formula & system & theory & remark & initial-state ΔBE(O 1s) vs. the O mean in the defect-free film [eV] & initial-state O 1s core-level shift (CLS) from the same atom's binding energy in the pristine structure [eV] \\
\hline
reduced-density amorphous InGaZnO$_4$ (ρ = 5.24 g cm⁻³) & O atom (bonded to 1 In and 2 Ga; 2.87 Å from the defect) at an O vacancy holding one H (charge -1; as H on metal; the missing O was bonded to 2 Ga and 1 Zn; nearest metals Zn at 1.5 Å, Ga at 1.7 Å, Ga at 2.1 Å, In at 3.3 Å and In at 3.8 Å) & r²SCAN & not checked against measurements; a learned potential made the glass; metals trap two of the electrons, and in HSE06 such forms are almost never as stable as charge +1; without the cell's charged background, about 0.2 eV higher per unit of positive charge; with the core hole its sign may differ & 0.14 & 0.06 \\